Calculated properties

formula; space group; system; theory; remark; result
amorphous SiO2 surface with OH at an areal density of 4.1 nm⁻²; -; "surface O atom (bonded to Si, and to Si of the adsorbate; 0.4 Å below the adsorbate-free surface's top heavy atom) beside the adsorbed product of the step O-Si(SiCl3)Cl2* + H2O → O-Si(SiCl3)Cl(OH)* + HCl (earlier: Si2Cl6 binds at O-H and loses Cl as HCl; SiCl3 = trichlorosilyl), adsorbate coverage of 0.69 per nm²"; r2SCAN+rVV10; "one small patch, and a learned potential made the glass; the surface is metastable, as it has a lower form; the product may have lower forms"; "internuclear distance of the oxygen-silicon bond 1.61 Å; distance from surface O to the bonded Si atom of the adsorbate 1.63 Å"
indium gallium oxide (amorphous, 1 In per 5 Ga); -; "O atom (neighbours Ga at 1.82 Å (which has 4 O), Ga at 1.85 Å (4 O), In at 2.10 Å (4 O); 2.69 Å from the defect) at an O vacancy holding one H (charge 0; as H on metal; the missing O was bonded to 1 In and 2 Ga; nearest metals Ga at 1.8 Å, In at 2.1 Å, Ga at 2.7 Å, Ga at 3.5 Å and Ga at 3.6 Å)"; r2SCAN; "not checked against measurements; a learned potential made the glass; it may ionize in a larger cell; this form is never the stable one in HSE06"; "contact hyperfine parameter for O-17 -117 MHz; principal value of A(¹⁷O) with the smallest magnitude -108 MHz; principal ¹⁷O hyperfine coupling constant of intermediate magnitude -109 MHz; ¹⁷O hyperfine coupling Azz (largest-magnitude principal value) -133 MHz"
clean (-111) facet of m-HfO2; -; etch step CH3F(g) → CH3 (on 1 O) + F (on 1 Hf) (CH3F breaking its C-F bond), cell area 1.31 nm²; RPBE//r2SCAN+rVV10; not checked against measurements; "adsorption energy before reaction (negative if bound) -0.12 eV; ΔE_rxn (separated reactants → product) -1.29 eV"
HZO (HfZrO4); P2_1; N in an interstitial position, ordered alloy; HSE06; -; "dNN(N–O) at q = +3 1.39 Å; dNN(N–O) at q = +1 1.40 Å; dNN(N–O) at q = 0 1.35 Å; dNN(N–O) at q = -1 1.44 Å; dNN(N–Zr) at q = -3 2.06 Å"